Calculated properties

| crystal | case | method | remark | Bader net atomic charge (NAC) of Hf [e] | total Bader charge of the ligands [e] | outward movement of the Hf atom [Å] | d_min(Hf–surface) [Å] | no. of Hf-surface bonds left |
|---|---|---|---|---|---|---|---|---|
| HfF4(100) with one added HfF4 unit | added Hf atom (originally bonded to 6 F) carrying 2 H (the surface has 2 F fewer), 1.52 nm² surface cell | r2SCAN+rVV10 | - | 2.73 | -1.02 | -0.89 | 2.08 | 5 |
| fluorinated m-HfO2(-111) with 18.3 F/nm² | top Hf atom (originally bonded to 6 F; already out on the surface, 6.3 Å from its lattice site) carrying 2 CO, restructured surface, 1.31 nm² supercell | r2SCAN+rVV10 | the surface has many rebuilt forms, and lower ones may exist; the surface is metastable, as it has a lower form | 2.83 | 0.14 | -0.12 | 2.05 | 3 |